According to r²SCAN+rVV10, the (0001) surface of PtTe (space group R-3m) (ending in Te over Pt) has a workfunction of 4.8 eV.
At the r2SCAN level, Sc2Cu2Zn3 (20-1) (space group C2/m) (top layer half a plane of Sc, then Zn) shows a workfunction of 3.1 eV.
According to r2SCAN, YAu2Ga (10-12) (space group P6_3/mmc) (top layer half a plane of Au, then YAu) has a workfunction of 3.9 eV.
At the r2SCAN level, MgPd4Cu3 (100) (space group P4/mmm) (top layer MgPd2Cu, then Pd2Cu2) shows a workfunction of 4.5 eV.
At the r2SCAN level, LaRu3B2 (0001) (space group P6/mmm) (top layer LaB2, then 3 Ru) shows a workfunction of 1.7 eV.
At the r2SCAN level, the (100) surface of BaCa14Mg (space group Amm2) (ending in Ca over 2 Ca, Ca and 4 Ca) shows a workfunction of 3.0 eV.
At the r2SCAN level, the (100) surface of B2 RuGa (space group Pm-3m) (ending in Ru over Ga) shows a workfunction of 4.7 eV.
According to r²SCAN+rVV10, Ba2Pd3AuSb4 (100) (space group P-4m2) (top layer BaPd2Sb2, then BaPdAuSb2) has a workfunction of 3.9 eV.
At the r2SCAN level, ScHfN2 (001) (space group P4/mmm) (top layer ScN, then HfN) shows a workfunction of 1.9 eV.
At the r2SCAN level, type-I clathrate Ba4Si23 (211) (top layer half a plane of Si, then BaSi3) shows a workfunction of 3.8 eV.
At the r2SCAN level, Zr5C4 (0001) (space group R-3m) (top layer Zr, then C) shows a workfunction of 3.7 eV.
At the r2SCAN level, the (110) surface of La2Pd3Al5 (space group Ibam) (ending in half a plane of La over Pd) shows a workfunction of 3.6 eV.
According to r2SCAN, ScFe4Al8 (101) (space group I4/mmm) (top layer Al, then Fe2Al2) has a workfunction of 4.3 eV.
According to r2SCAN, the (10-10) surface of TaNb2B6 (space group P6/mmm) (ending in B (out of 3 B) over B (out of 3 B) and TaNb2) has a workfunction of 4.5 eV.
At the r²SCAN+rVV10 level, NdScSb (103) (space group I4/mmm) (top layer Sb, then Nd) shows a workfunction of 3.8 eV.
According to r2SCAN, HfTi5C5 (20-1) (space group C2/m) (top layer Ti, then HfC3) has a workfunction of 3.8 eV.
At the r2SCAN level, the (101) surface of Hf2NbIn (space group P4/mmm) (ending in half a plane of Nb over Hf) shows a workfunction of 3.7 eV.
At the r2SCAN level, FeSnRuO6 (001) (space group P4_2nm) (top layer half a plane of SnO2, then FeO2) shows a workfunction of 5.7 eV.
According to r2SCAN, Pt5SnSi (001) (space group P4/mmm) (top layer half a plane of PtSn, then 2 Pt) has a workfunction of 4.5 eV.
According to r2SCAN, CuBSe2 (021) (space group C2/m) (top layer B, then Se) has a workfunction of 5.3 eV.
At the r2SCAN level, L10 PdZn (100) (top layer Pd, then Zn) shows a workfunction of 4.4 eV.
According to r2SCAN, the (0001) surface of BaLaPt2Zn2 (space group P-3m1) (ending in Zn over Pt) has a workfunction of 4.3 eV.
According to r2SCAN, Zr6GaC4 (010) (space group Cmcm) (top layer 2 Zr, then Ga) has a workfunction of 3.8 eV.
At the r2SCAN level, LaIr3 (10-11) (space group R-3m) (top layer La, then Ir) shows a workfunction of 2.7 eV.
According to r²SCAN+rVV10, Nd3Au3Bi4 (211) (space group I-43d) (top layer Bi, then Nd) has a workfunction of 3.9 eV.
At the r2SCAN level, ordered Sr0.5Ca0.5PdSn2 (010) (space group Amm2) (top layer SrCaPd2Sn4, then SrCaPd2Sn4) shows a workfunction of 3.8 eV.
According to r2SCAN, Cu2CdSnSeS3 (20-1) (space group Cm) (top layer Cu2SeS, then CdSnS2) has a workfunction of 5.6 eV.
At the r2SCAN level, HfTi2Pt4Sb4 (110) (space group I-42m) (top layer HfPt2Sb2, then Pt) shows a workfunction of 4.3 eV.
According to r2SCAN, BaAlGeF (102) (space group P4/nmm) (top layer AlF, then BaGe) has a workfunction of 3.0 eV.
According to r2SCAN, Ti2MnFe (100) (space group Fm-3m) (top layer 2 Ti, then MnFe) has a workfunction of 3.6 eV.
According to r2SCAN, half-Heusler HfPdSn (100) (top layer Pd, then HfSn) has a workfunction of 3.8 eV.
According to r2SCAN, Hf3Mn2Ga6 (010) (space group Pmmn) (top layer HfGa4, then Ga) has a workfunction of 4.4 eV.